Compound & Space group & System & Theory & Remark & Result \\
\hline
tungsten molybdenum telluride WMoTe$_{4}$ & Pmmn, #59 & 2D slab, 1-layer-thick film & HSE06@PBE & - & calculated E$_{g}$^dir 1.603 eV \\
ZrTiGeSi$_{3}$ & C2, #5 & - & PBEsol & - & closest atom–atom distance 2.588 Å \\
cesium tin lead bromide Cs$_{4}$SnPb$_{3}$Br$_{12}$ & Im-3m, #229 & - & r2SCAN & doubtful: the cell and its end members may not have kept one structure & ΔE$_{mix}$ vs. Pm-3m CsPbBr$_{3}$ and Pm-3m CsSnBr$_{3}$ 1.030 meV atom⁻¹ \\
barium aluminum niobium oxide Ba$_{3}$AlNbO$_{7}$ & I4mm, #107 & neutral Li interstitial, calculated in a cell of 24 atoms & PBE & - & calculated maximum bandgap in the neighbourhood of the Fermi energy 1.721 eV; calculated HOMO-LUMO gap 0.000 eV \\